We ran v2-sregTM on VHf2C3 in P-3m1 and found that its N(E) within ~0.2 eV of EF is 0.377 states/eV per atom.